Relaxed structures from a DFT study of C on S's site beside C on S's site across the layer in free-standing monolayer 2H-WS2

They can include metastable forms and reference structures, such as a clean host or a free molecule. Learned potentials proposed many of the starting structures, and made any amorphous part.

A slab (C2S70W36, charge +1, net moment 1 μB), relaxed in rev-vdW-DF2:
108
Lattice="19.0394 0 0 -9.5197 16.4886 0 0 0 19" pbc="T T F"
S 3.164 1.819 7.931
S 6.354 1.829 7.924
S 9.52 1.83 7.921
S 12.687 1.829 7.925
S 15.876 1.819 7.933
S -1.579 4.6 7.917
S 1.578 4.598 7.918
S 4.754 4.578 7.931
S 7.932 4.579 7.924
S 11.108 4.579 7.924
S 14.284 4.578 7.931
S -3.173 7.341 7.925
S 0 7.344 7.926
S 3.173 7.341 7.925
S 6.348 7.328 7.924
S 9.519 7.325 7.923
S 12.692 7.328 7.924
S -4.76 10.076 7.922
S -1.587 10.085 7.921
S 1.587 10.085 7.922
S 4.76 10.076 7.922
S 7.932 10.075 7.924
S 11.107 10.075 7.924
S -6.339 12.819 7.924
S -3.166 12.822 7.922
S 0 12.824 7.922
S 3.167 12.822 7.923
S 6.34 12.819 7.925
S 9.52 12.825 7.929
S -7.915 15.574 7.922
S -4.741 15.56 7.92
S -1.582 15.57 7.922
S 1.583 15.57 7.923
S 4.741 15.56 7.921
S 7.917 15.577 7.925
C -0.002 1.819 8.611
W 6.355 -0.002 9.499
W 9.52 -0.001 9.5
W 12.686 -0.001 9.5
W 4.757 2.73 9.499
W 7.938 2.746 9.5
W 11.101 2.746 9.5
W 14.283 2.731 9.5
W -1.579 2.778 9.5
W 1.58 2.775 9.499
W -3.169 5.509 9.5
W -0.001 5.508 9.5
W 3.167 5.509 9.5
W 6.344 5.496 9.5
W 9.52 5.494 9.5
W 12.695 5.497 9.5
W -4.762 8.248 9.5
W 4.762 8.248 9.5
W 7.935 8.243 9.5
W 11.104 8.243 9.5
W -1.588 8.259 9.5
W 1.588 8.258 9.5
W -6.343 10.989 9.5
W -3.174 10.993 9.5
W 0 10.996 9.5
W 3.174 10.993 9.5
W 6.343 10.99 9.5
W 9.52 10.991 9.5
W -7.922 13.741 9.499
W -4.752 13.733 9.499
W -1.582 13.739 9.5
W 1.583 13.739 9.5
W 4.753 13.733 9.5
W 7.923 13.742 9.5
W -6.323 16.47 9.499
W 6.322 16.47 9.5
W 9.523 16.477 9.499
C -0.001 1.819 10.388
S 3.164 1.819 11.067
S 6.353 1.829 11.074
S 9.52 1.83 11.079
S 12.687 1.829 11.075
S 15.876 1.819 11.067
S -1.579 4.6 11.083
S 1.578 4.598 11.081
S 4.754 4.577 11.068
S 7.932 4.579 11.075
S 11.107 4.579 11.075
S 14.284 4.578 11.069
S -3.173 7.341 11.075
S 0 7.344 11.075
S 3.173 7.341 11.075
S 6.348 7.328 11.076
S 9.519 7.325 11.077
S 12.691 7.328 11.076
S -4.76 10.076 11.078
S -1.587 10.085 11.079
S 1.587 10.085 11.079
S 4.76 10.076 11.078
S 7.932 10.075 11.076
S 11.107 10.075 11.076
S -6.339 12.819 11.075
S -3.166 12.822 11.078
S 0 12.824 11.079
S 3.167 12.822 11.078
S 6.341 12.819 11.076
S 9.52 12.825 11.07
S -7.915 15.575 11.076
S -4.741 15.56 11.078
S -1.582 15.57 11.077
S 1.583 15.57 11.078
S 4.741 15.56 11.08
S 7.917 15.577 11.075

A slab (C2S160W81, charge +1, net moment 1 μB), relaxed in r2SCAN+rVV10:
243
Lattice="28.5298 0 0 -14.2649 24.7075 0 0 0 19" pbc="T T F"
S 3.161 1.817 7.947
S 6.35 1.825 7.938
S 9.516 1.829 7.936
S 12.681 1.831 7.937
S 15.849 1.831 7.937
S 19.014 1.829 7.936
S 22.181 1.826 7.939
S 25.37 1.818 7.949
S -1.577 4.597 7.93
S 1.575 4.595 7.932
S 4.749 4.574 7.946
S 7.924 4.574 7.938
S 11.096 4.576 7.937
S 14.265 4.576 7.937
S 17.434 4.577 7.937
S 20.605 4.575 7.938
S 23.78 4.575 7.946
S -3.172 7.339 7.939
S 0 7.342 7.94
S 3.171 7.339 7.939
S 6.34 7.322 7.938
S 9.51 7.32 7.937
S 12.68 7.321 7.937
S 15.85 7.321 7.937
S 19.019 7.321 7.937
S 22.189 7.323 7.937
S -4.758 10.074 7.937
S -1.586 10.081 7.936
S 1.586 10.081 7.936
S 4.758 10.073 7.937
S 7.926 10.066 7.937
S 11.096 10.065 7.937
S 14.265 10.065 7.937
S 17.434 10.065 7.937
S 20.603 10.066 7.937
S -6.342 12.813 7.937
S -3.171 12.817 7.937
S 0 12.819 7.936
S 3.171 12.817 7.937
S 6.342 12.813 7.937
S 9.511 12.81 7.937
S 12.68 12.809 7.937
S 15.85 12.809 7.937
S 19.019 12.81 7.937
S -7.924 15.554 7.937
S -4.755 15.557 7.936
S -1.585 15.56 7.937
S 1.585 15.56 7.937
S 4.755 15.557 7.936
S 7.925 15.555 7.937
S 11.096 15.554 7.937
S 14.265 15.553 7.937
S 17.434 15.554 7.937
S -9.506 18.295 7.936
S -6.337 18.298 7.937
S -3.168 18.301 7.937
S 0 18.302 7.936
S 3.168 18.302 7.937
S 6.338 18.298 7.937
S 9.507 18.296 7.936
S 12.679 18.299 7.938
S 15.851 18.298 7.937
S -11.085 21.037 7.937
S -7.914 21.039 7.936
S -4.749 21.043 7.936
S -1.583 21.047 7.937
S 1.584 21.047 7.937
S 4.75 21.044 7.936
S 7.915 21.039 7.937
S 11.086 21.038 7.938
S 14.265 21.047 7.944
S -12.663 23.792 7.936
S -9.488 23.777 7.936
S -6.328 23.787 7.936
S -3.165 23.791 7.937
S 0 23.792 7.936
S 3.165 23.792 7.937
S 6.33 23.788 7.937
S 9.487 23.778 7.937
S 12.665 23.796 7.939
C -0.002 1.819 8.626
W 9.517 -0.002 9.5
W 12.683 0 9.5
W 15.848 0 9.5
W 19.014 -0.001 9.5
W 22.177 -0.002 9.5
W 4.755 2.726 9.499
W 7.932 2.742 9.5
W 11.097 2.746 9.5
W 14.265 2.747 9.5
W 17.433 2.746 9.5
W 20.598 2.743 9.5
W 23.775 2.728 9.5
W -1.575 2.779 9.5
W 1.577 2.774 9.499
W -3.165 5.509 9.5
W -0.002 5.506 9.5
W 3.163 5.508 9.5
W 6.337 5.491 9.5
W 9.51 5.49 9.5
W 12.681 5.491 9.5
W 15.849 5.491 9.5
W 19.02 5.491 9.5
W 22.192 5.492 9.5
W -4.759 8.245 9.5
W 4.758 8.244 9.5
W 7.926 8.236 9.5
W 11.095 8.236 9.5
W 14.265 8.236 9.5
W 17.434 8.236 9.5
W 20.603 8.236 9.5
W -1.588 8.255 9.5
W 1.588 8.255 9.5
W -6.343 10.985 9.5
W -3.173 10.989 9.5
W 0 10.992 9.5
W 3.172 10.989 9.5
W 6.343 10.985 9.5
W 9.511 10.98 9.5
W 12.681 10.98 9.5
W 15.849 10.98 9.5
W 19.018 10.98 9.5
W -7.927 13.726 9.5
W -4.756 13.728 9.5
W -1.585 13.732 9.5
W 1.586 13.732 9.5
W 4.756 13.729 9.5
W 7.927 13.726 9.5
W 11.095 13.724 9.5
W 14.265 13.724 9.5
W 17.434 13.724 9.5
W -9.509 16.467 9.5
W -6.339 16.47 9.5
W -3.17 16.472 9.5
W 0 16.474 9.5
W 3.171 16.473 9.5
W 6.339 16.47 9.5
W 9.51 16.468 9.5
W 12.681 16.469 9.5
W 15.849 16.469 9.5
W -11.09 19.209 9.5
W -7.921 19.211 9.5
W -4.752 19.214 9.5
W -1.583 19.217 9.5
W 1.584 19.217 9.5
W 4.753 19.215 9.5
W 7.922 19.211 9.5
W 11.09 19.209 9.5
W 14.265 19.215 9.5
W -12.665 21.959 9.499
W -9.499 21.95 9.499
W -6.331 21.956 9.5
W -3.167 21.961 9.5
W 0 21.962 9.5
W 3.168 21.962 9.5
W 6.332 21.957 9.5
W 9.501 21.951 9.5
W 12.666 21.962 9.5
W -14.259 24.698 9.499
W -11.072 24.685 9.499
W -7.911 24.704 9.499
W 11.069 24.686 9.5
C -0.002 1.819 10.373
S 3.161 1.816 11.051
S 6.349 1.825 11.06
S 9.516 1.829 11.063
S 12.681 1.831 11.063
S 15.849 1.831 11.063
S 19.014 1.829 11.064
S 22.181 1.827 11.061
S 25.37 1.818 11.052
S -1.577 4.597 11.07
S 1.575 4.594 11.067
S 4.749 4.574 11.054
S 7.924 4.574 11.061
S 11.096 4.576 11.063
S 14.265 4.576 11.063
S 17.434 4.577 11.063
S 20.605 4.575 11.061
S 23.78 4.575 11.055
S -3.172 7.339 11.061
S 0 7.342 11.06
S 3.171 7.338 11.061
S 6.341 7.322 11.062
S 9.51 7.32 11.063
S 12.68 7.321 11.063
S 15.85 7.321 11.063
S 19.019 7.321 11.063
S 22.188 7.323 11.062
S -4.758 10.074 11.063
S -1.586 10.081 11.065
S 1.586 10.081 11.065
S 4.758 10.073 11.063
S 7.926 10.066 11.063
S 11.096 10.065 11.063
S 14.265 10.065 11.063
S 17.434 10.065 11.063
S 20.603 10.066 11.063
S -6.342 12.813 11.063
S -3.171 12.817 11.063
S 0 12.819 11.063
S 3.171 12.817 11.063
S 6.342 12.813 11.063
S 9.511 12.81 11.063
S 12.68 12.809 11.063
S 15.85 12.809 11.063
S 19.019 12.81 11.063
S -7.924 15.554 11.063
S -4.755 15.557 11.063
S -1.585 15.56 11.063
S 1.585 15.56 11.063
S 4.755 15.557 11.063
S 7.925 15.555 11.063
S 11.096 15.554 11.063
S 14.265 15.553 11.063
S 17.434 15.554 11.063
S -9.506 18.295 11.064
S -6.337 18.298 11.063
S -3.168 18.301 11.063
S 0 18.302 11.064
S 3.168 18.302 11.063
S 6.338 18.298 11.063
S 9.507 18.295 11.064
S 12.679 18.299 11.062
S 15.851 18.298 11.062
S -11.085 21.037 11.061
S -7.915 21.039 11.064
S -4.749 21.043 11.064
S -1.583 21.047 11.063
S 1.584 21.047 11.063
S 4.75 21.044 11.064
S 7.915 21.039 11.064
S 11.086 21.038 11.062
S 14.266 21.047 11.055
S -12.663 23.793 11.062
S -9.488 23.778 11.062
S -6.329 23.787 11.063
S -3.165 23.791 11.063
S 0 23.792 11.064
S 3.165 23.792 11.063
S 6.329 23.788 11.063
S 9.487 23.778 11.064
S 12.666 23.796 11.06

A slab (C2S70W36), relaxed in rev-vdW-DF2:
108
Lattice="19.0394 0 0 -9.5197 16.4886 0 0 0 19" pbc="T T F"
S 3.176 1.818 7.927
S 6.355 1.826 7.924
S 9.521 1.831 7.925
S 12.686 1.826 7.924
S 15.863 1.818 7.927
S -1.575 4.591 7.928
S 1.575 4.592 7.927
S 4.753 4.576 7.933
S 7.932 4.58 7.926
S 11.108 4.579 7.926
S 14.286 4.577 7.934
S -3.171 7.338 7.924
S 0 7.349 7.924
S 3.173 7.338 7.924
S 6.346 7.327 7.925
S 9.52 7.328 7.926
S 12.694 7.327 7.926
S -4.758 10.076 7.925
S -1.586 10.083 7.923
S 1.587 10.083 7.922
S 4.76 10.076 7.924
S 7.934 10.077 7.924
S 11.107 10.077 7.925
S -6.336 12.82 7.923
S -3.167 12.821 7.922
S 0 12.824 7.924
S 3.168 12.821 7.922
S 6.337 12.82 7.922
S 9.52 12.834 7.931
S -7.918 15.577 7.925
S -4.742 15.563 7.923
S -1.581 15.569 7.923
S 1.582 15.569 7.923
S 4.743 15.563 7.923
S 7.918 15.578 7.926
C 0.001 1.832 8.606
W -1.589 2.75 9.5
W 4.767 2.731 9.5
W 7.935 2.746 9.5
W 11.105 2.747 9.501
W 14.273 2.733 9.501
W 1.589 2.751 9.5
W -3.162 5.51 9.501
W 0.001 5.519 9.501
W 3.163 5.51 9.5
W 6.344 5.495 9.5
W 9.52 5.495 9.501
W 12.695 5.495 9.501
W -4.759 8.246 9.501
W 4.76 8.246 9.5
W 7.933 8.245 9.5
W 11.108 8.245 9.5
W -1.588 8.256 9.501
W 1.589 8.256 9.5
W -6.344 10.991 9.5
W -3.171 10.994 9.5
W 0.001 10.995 9.5
W 3.172 10.993 9.5
W 6.345 10.991 9.499
W 9.52 10.996 9.499
W -7.914 13.743 9.499
W -4.751 13.733 9.5
W -1.584 13.739 9.5
W 1.585 13.739 9.5
W 4.752 13.733 9.499
W 7.915 13.743 9.499
W -9.519 16.485 9.499
W -6.327 16.478 9.499
W -3.162 16.484 9.5
W 0 16.486 9.501
W 3.163 16.484 9.5
W 6.327 16.479 9.5
C 0.001 1.831 10.394
S 3.176 1.817 11.073
S 6.355 1.825 11.077
S 9.52 1.831 11.076
S 12.686 1.826 11.077
S 15.864 1.818 11.074
S -1.574 4.59 11.075
S 1.576 4.592 11.074
S 4.753 4.576 11.068
S 7.932 4.58 11.075
S 11.108 4.58 11.076
S 14.287 4.577 11.069
S -3.171 7.338 11.077
S 0.001 7.349 11.077
S 3.173 7.339 11.077
S 6.346 7.328 11.075
S 9.52 7.328 11.074
S 12.694 7.328 11.076
S -4.759 10.077 11.076
S -1.586 10.084 11.078
S 1.587 10.083 11.078
S 4.76 10.077 11.075
S 7.934 10.078 11.074
S 11.106 10.078 11.075
S -6.337 12.82 11.076
S -3.168 12.822 11.078
S 0 12.825 11.077
S 3.168 12.821 11.077
S 6.338 12.82 11.076
S 9.52 12.834 11.066
S -7.918 15.577 11.072
S -4.743 15.563 11.076
S -1.581 15.569 11.078
S 1.581 15.569 11.078
S 4.743 15.562 11.077
S 7.918 15.577 11.072

A slab (C2S160W81), relaxed in r2SCAN+rVV10:
243
Lattice="28.5298 0 0 -14.2649 24.7075 0 0 0 19" pbc="T T F"
S 3.172 1.817 7.94
S 6.351 1.823 7.939
S 9.515 1.829 7.939
S 12.681 1.83 7.938
S 15.848 1.83 7.938
S 19.015 1.829 7.937
S 22.18 1.823 7.937
S 25.358 1.817 7.938
S -1.573 4.585 7.94
S 1.574 4.586 7.94
S 4.748 4.571 7.948
S 7.924 4.574 7.94
S 11.095 4.576 7.939
S 14.265 4.576 7.939
S 17.435 4.576 7.938
S 20.606 4.574 7.938
S 23.782 4.572 7.947
S -3.168 7.333 7.938
S 0.001 7.344 7.938
S 3.17 7.333 7.939
S 6.339 7.32 7.94
S 9.509 7.32 7.94
S 12.68 7.321 7.939
S 15.85 7.321 7.938
S 19.02 7.321 7.938
S 22.192 7.32 7.938
S -4.756 10.071 7.938
S -1.585 10.079 7.937
S 1.586 10.079 7.937
S 4.756 10.07 7.939
S 7.925 10.066 7.939
S 11.095 10.066 7.939
S 14.265 10.066 7.939
S 17.435 10.066 7.938
S 20.605 10.066 7.938
S -6.341 12.813 7.938
S -3.171 12.817 7.938
S 0 12.818 7.938
S 3.171 12.816 7.938
S 6.341 12.812 7.938
S 9.511 12.811 7.939
S 12.68 12.811 7.938
S 15.85 12.811 7.938
S 19.019 12.811 7.938
S -7.924 15.555 7.938
S -4.754 15.557 7.938
S -1.585 15.559 7.938
S 1.585 15.559 7.938
S 4.754 15.557 7.938
S 7.924 15.555 7.938
S 11.095 15.556 7.938
S 14.265 15.557 7.938
S 17.435 15.556 7.938
S -9.506 18.298 7.938
S -6.336 18.299 7.938
S -3.168 18.301 7.938
S 0 18.302 7.938
S 3.168 18.301 7.937
S 6.336 18.298 7.937
S 9.506 18.298 7.937
S 12.68 18.303 7.937
S 15.851 18.303 7.938
S -11.082 21.041 7.936
S -7.914 21.04 7.937
S -4.749 21.044 7.938
S -1.583 21.046 7.938
S 1.583 21.046 7.937
S 4.749 21.044 7.937
S 7.914 21.04 7.935
S 11.083 21.041 7.935
S 14.265 21.056 7.944
S -12.665 23.798 7.938
S -9.49 23.781 7.938
S -6.328 23.787 7.938
S -3.165 23.791 7.938
S 0 23.792 7.938
S 3.165 23.791 7.937
S 6.328 23.787 7.936
S 9.49 23.781 7.936
S 12.665 23.798 7.938
C 0.001 1.83 8.617
W 0 -0.002 9.498
W 12.682 0 9.501
W 15.848 0 9.5
W 19.013 -0.002 9.499
W -1.586 2.746 9.499
W 1.586 2.747 9.5
W 4.763 2.727 9.501
W 7.93 2.743 9.502
W 11.098 2.745 9.502
W 14.265 2.746 9.501
W 17.433 2.745 9.5
W 20.6 2.743 9.5
W 23.767 2.728 9.5
W -3.159 5.505 9.501
W 0 5.515 9.501
W 3.159 5.506 9.501
W 6.337 5.489 9.502
W 9.51 5.49 9.502
W 12.68 5.491 9.501
W 15.85 5.491 9.501
W 19.021 5.49 9.5
W 22.192 5.489 9.5
W -4.755 8.241 9.5
W 4.756 8.241 9.502
W 7.924 8.236 9.502
W 11.095 8.236 9.502
W 14.265 8.236 9.501
W 17.435 8.236 9.501
W 20.606 8.236 9.5
W -1.586 8.252 9.501
W 1.588 8.251 9.501
W -6.341 10.983 9.501
W -3.172 10.988 9.501
W 0 10.991 9.501
W 3.172 10.988 9.501
W 6.341 10.983 9.502
W 9.51 10.981 9.501
W 12.68 10.981 9.501
W 15.85 10.981 9.501
W 19.02 10.981 9.501
W -7.925 13.726 9.501
W -4.756 13.728 9.501
W -1.585 13.731 9.501
W 1.586 13.731 9.501
W 4.756 13.728 9.501
W 7.926 13.726 9.501
W 11.095 13.726 9.501
W 14.265 13.727 9.501
W 17.435 13.726 9.501
W -9.509 16.47 9.501
W -6.339 16.47 9.501
W -3.169 16.472 9.501
W 0 16.473 9.501
W 3.169 16.472 9.501
W 6.339 16.47 9.5
W 9.509 16.47 9.5
W 12.68 16.473 9.5
W 15.851 16.473 9.5
W -11.09 19.214 9.5
W -7.919 19.212 9.501
W -4.751 19.214 9.501
W -1.584 19.216 9.501
W 1.584 19.216 9.501
W 4.752 19.214 9.5
W 7.92 19.212 9.499
W 11.091 19.214 9.499
W 14.265 19.221 9.499
W -12.66 21.964 9.498
W -9.498 21.952 9.5
W -6.332 21.957 9.501
W -3.166 21.961 9.501
W 0 21.962 9.501
W 3.166 21.961 9.5
W 6.332 21.957 9.499
W 9.498 21.952 9.498
W 12.66 21.965 9.498
W -11.075 24.696 9.499
W -7.91 24.701 9.501
W -4.748 24.705 9.502
W 7.911 24.701 9.499
W 11.074 24.697 9.498
C 0 1.829 10.381
S 3.171 1.816 11.061
S 6.35 1.822 11.064
S 9.515 1.829 11.064
S 12.682 1.83 11.064
S 15.849 1.83 11.063
S 19.016 1.829 11.062
S 22.18 1.823 11.062
S 25.358 1.816 11.06
S -1.573 4.584 11.061
S 1.574 4.585 11.061
S 4.748 4.571 11.055
S 7.924 4.574 11.064
S 11.095 4.576 11.064
S 14.265 4.576 11.064
S 17.435 4.576 11.063
S 20.606 4.574 11.062
S 23.782 4.571 11.054
S -3.169 7.333 11.064
S 0 7.344 11.064
S 3.17 7.333 11.064
S 6.339 7.32 11.064
S 9.51 7.321 11.064
S 12.68 7.321 11.064
S 15.85 7.321 11.063
S 19.021 7.32 11.062
S 22.191 7.32 11.062
S -4.756 10.07 11.063
S -1.586 10.079 11.065
S 1.586 10.079 11.065
S 4.757 10.071 11.064
S 7.925 10.066 11.064
S 11.095 10.066 11.064
S 14.265 10.066 11.064
S 17.435 10.066 11.063
S 20.605 10.066 11.063
S -6.341 12.812 11.064
S -3.171 12.816 11.064
S 0 12.818 11.064
S 3.171 12.817 11.065
S 6.341 12.813 11.064
S 9.511 12.811 11.064
S 12.68 12.812 11.063
S 15.85 12.811 11.063
S 19.019 12.811 11.063
S -7.924 15.555 11.064
S -4.754 15.557 11.064
S -1.585 15.559 11.064
S 1.585 15.559 11.064
S 4.755 15.557 11.064
S 7.925 15.556 11.063
S 11.095 15.557 11.063
S 14.265 15.558 11.062
S 17.435 15.557 11.063
S -9.506 18.299 11.063
S -6.336 18.299 11.064
S -3.168 18.301 11.064
S 0 18.302 11.064
S 3.168 18.301 11.064
S 6.337 18.299 11.063
S 9.507 18.299 11.062
S 12.68 18.304 11.061
S 15.85 18.304 11.062
S -11.084 21.041 11.062
S -7.915 21.04 11.065
S -4.749 21.044 11.065
S -1.583 21.046 11.064
S 1.584 21.046 11.064
S 4.749 21.044 11.063
S 7.915 21.04 11.063
S 11.083 21.041 11.061
S 14.265 21.056 11.052
S -12.666 23.797 11.059
S -9.491 23.781 11.063
S -6.329 23.787 11.065
S -3.165 23.791 11.065
S 0 23.792 11.064
S 3.166 23.791 11.063
S 6.329 23.787 11.063
S 9.491 23.781 11.061
S 12.665 23.798 11.058

A slab (C2S70W36, charge -1, net moment 1 μB), relaxed in rev-vdW-DF2:
108
Lattice="19.0394 0 0 -9.5197 16.4886 0 0 0 19" pbc="T T F"
S 3.169 1.825 7.918
S 6.35 1.827 7.92
S 9.52 1.83 7.925
S 12.69 1.827 7.92
S 15.87 1.825 7.918
S -1.579 4.58 7.919
S 1.579 4.58 7.918
S 4.753 4.577 7.932
S 7.932 4.578 7.925
S 11.108 4.578 7.925
S 14.286 4.576 7.933
S -3.17 7.333 7.921
S 0 7.334 7.925
S 3.17 7.333 7.92
S 6.344 7.328 7.925
S 9.52 7.328 7.927
S 12.695 7.328 7.925
S -4.758 10.077 7.925
S -1.586 10.079 7.923
S 1.586 10.079 7.923
S 4.758 10.077 7.925
S 7.932 10.079 7.925
S 11.107 10.079 7.925
S -6.341 12.824 7.921
S -3.17 12.824 7.923
S 0 12.824 7.924
S 3.17 12.824 7.923
S 6.341 12.824 7.92
S 9.52 12.832 7.933
S -7.929 15.579 7.919
S -4.755 15.57 7.925
S -1.585 15.57 7.922
S 1.585 15.57 7.923
S 4.755 15.57 7.925
S 7.929 15.579 7.919
C -0.001 1.832 8.619
W 4.766 2.734 9.499
W 7.932 2.745 9.499
W 11.108 2.744 9.499
W 14.274 2.734 9.5
W 1.598 2.755 9.5
W 17.441 2.755 9.5
W -3.164 5.508 9.5
W 0 5.502 9.5
W 3.164 5.508 9.499
W 6.345 5.495 9.499
W 9.52 5.494 9.499
W 12.694 5.495 9.499
W -4.756 8.245 9.499
W -1.588 8.25 9.5
W 1.588 8.25 9.499
W 4.756 8.245 9.499
W 7.931 8.246 9.499
W 11.109 8.246 9.499
W -6.344 10.995 9.499
W -3.171 10.994 9.499
W 0 10.994 9.499
W 3.171 10.994 9.499
W 6.344 10.995 9.499
W 9.52 10.994 9.499
W -7.918 13.742 9.5
W -4.755 13.737 9.499
W -1.585 13.74 9.499
W 1.585 13.74 9.499
W 4.755 13.737 9.499
W 7.918 13.742 9.5
W -6.341 16.485 9.5
W -3.168 16.487 9.499
W 0 16.486 9.499
W 3.168 16.487 9.499
W 6.341 16.485 9.5
W 9.52 16.475 9.501
C 0 1.833 10.382
S 3.17 1.826 11.081
S 6.35 1.827 11.078
S 9.52 1.83 11.073
S 12.69 1.827 11.078
S 15.869 1.825 11.081
S -1.579 4.581 11.082
S 1.579 4.58 11.081
S 4.754 4.577 11.066
S 7.932 4.578 11.073
S 11.108 4.578 11.073
S 14.286 4.577 11.066
S -3.171 7.334 11.079
S 0 7.334 11.074
S 3.171 7.334 11.078
S 6.344 7.328 11.073
S 9.52 7.328 11.071
S 12.695 7.328 11.073
S -4.758 10.077 11.073
S -1.586 10.079 11.076
S 1.586 10.079 11.076
S 4.758 10.077 11.073
S 7.932 10.079 11.073
S 11.107 10.079 11.073
S -6.34 12.824 11.078
S -3.17 12.824 11.076
S 0 12.824 11.074
S 3.17 12.824 11.076
S 6.34 12.824 11.078
S 9.52 12.831 11.066
S -7.929 15.579 11.081
S -4.754 15.57 11.074
S -1.584 15.57 11.076
S 1.584 15.57 11.076
S 4.755 15.569 11.074
S 7.929 15.579 11.081
